Calculated properties

Q: What does r²SCAN+rVV10 with HSE06 band edges give for the AgScSe<sub>2</sub>(10-12) (P-3m1)/Li<sub>3</sub>Sb(111) (Fm-3m) heterojunction?
A: The valence band offset ΔE<sub>v</sub> (positive if lower in the substrate) is -1.00 eV and the conduction band offset ΔE<sub>c</sub> (positive if lower in the substrate) is -0.68 eV.

Task: estimate the r²SCAN+rVV10 with HSE06 band edges result for the GaN(100) (F-43m)/GeO<sub>2</sub>(100) (P4<sub>2</sub>/mnm) heterojunction.
Answer: valence band offset ΔE<sub>v</sub> (positive if lower in the substrate) 1.22 eV and conduction band offset ΔE<sub>c</sub> (positive if lower in the substrate) 0.48 eV

Task: estimate the r²SCAN+rVV10 with dielectric-dependent hybrid r²SCAN band edges result for the CdSnP<sub>2</sub>(110) (I-42d)/ZnSnP<sub>2</sub>(110) (I-42d) heterojunction (remark: not checked against measurements).
Answer: valence band offset ΔE<sub>v</sub> (positive if lower in the substrate) 0.00 eV and conduction band offset ΔE<sub>c</sub> (positive if lower in the substrate) -0.49 eV

Task: estimate the r²SCAN+rVV10 with HSE06 band edges result for the RbNdS<sub>2</sub>(10-14) (R-3m)/PbTiO<sub>3</sub>(100) (Pm-3m) heterojunction (remark: 4f levels left out).
Answer: valence band offset ΔE<sub>v</sub> (positive if lower in the substrate) 0.78 eV and conduction band offset ΔE<sub>c</sub> (positive if lower in the substrate) 1.15 eV

Task: estimate the DFT-HSE06 result for the InGaSb<sub>2</sub>(112) (P-4m2) [zincblende (110)]/AgAlTe<sub>2</sub>(110) (I-42d) heterojunction, lattice match 2 (remark: not checked against measurements).
Answer: valence band offset ΔE<sub>v</sub> (positive if lower in the substrate) 0.89 eV and conduction band offset ΔE<sub>c</sub> (positive if lower in the substrate) -0.96 eV

Task: estimate the r²SCAN+rVV10 with HSE06 band edges result for the Ga<sub>2</sub>Te<sub>5</sub>(100) (I4/m)/CaMg<sub>2</sub>Sb<sub>2</sub>(0001) (P-3m1) heterojunction.
Answer: valence band offset ΔE<sub>v</sub> (positive if lower in the substrate) -1.49 eV and conduction band offset ΔE<sub>c</sub> (positive if lower in the substrate) -1.17 eV

Q: What does r²SCAN+rVV10 with HSE06 band edges give for I-42m NiSi3P4(100) on P4/nmm SnO(001)?
A: The valence band offset ΔE<sub>v</sub> (positive if lower in the substrate) is -0.46 eV and the conduction band offset ΔE<sub>c</sub> (positive if lower in the substrate) is 0.22 eV.

Task: estimate the r²SCAN+rVV10 with HSE06 band edges result for the Lu<sub>2</sub>SiO<sub>5</sub>(10-1) (C2/c)/InAs(110) (F-43m) heterojunction.
Answer: valence band offset ΔE<sub>v</sub> (positive if lower in the substrate) -2.89 eV and conduction band offset ΔE<sub>c</sub> (positive if lower in the substrate) 3.34 eV